First-principles data

C16H11ClO (P1), -1% biaxial strain in the (001) plane by HSE06+D3(BJ) → calculated direct gap E_g,dir 3.037 eV, reciprocal of the direction-averaged inverse hole effective mass 2.443 m0
yttrium tribromide (P63/m) by DFT-HSE06 → calculated direct gap E_g,dir 4.070 eV
Rb3KCu2Sb2 (Pm), -2.4% uniaxial strain along [100] by DFT-PBEsol → calculated direct gap E_g,dir 1.115 eV
NaGaCl3Br (Cm), uniaxial ε_[010] = -3.6%, ε_⊥ = 0 by r2SCAN-L → calculated direct gap E_g,dir 4.206 eV
InAlWO6 (P-31c), +2.4% biaxial strain in the (11-20) plane by DFT-HSE06 → calculated direct gap E_g,dir 4.134 eV
Li2SiSeO6 (R3), lattice parameters set to Li2SiTeO6 values by PBE0+SOC → calculated direct gap E_g,dir 5.659 eV
magnesium rhodium sulfide MgRh2S4 (Fd-3m) by vdW-DF2 → calculated direct gap E_g,dir 0.879 eV
lanthanum pyrosilicate (C2/m), lattice parameters set to Gd2Si2O7 values by LDA+U → calculated direct gap E_g,dir 4.759 eV
CaBeNH (P3m1) by DFT-PBEsol → calculated direct gap E_g,dir 2.420 eV
2H-YCuO2 (P63/mmc), biaxially strained by +1.2% in the (10-10) plane by GW (G₀W₀@HSE06) → calculated direct gap E_g,dir 4.324 eV
strontium tantalum vanadium oxide SrTa2V2O11 (Cm) by RS-DDH → calculated direct gap E_g,dir 4.724 eV
AlSF (P21/m) by DD-RSH-CAM → calculated direct gap E_g,dir 6.797 eV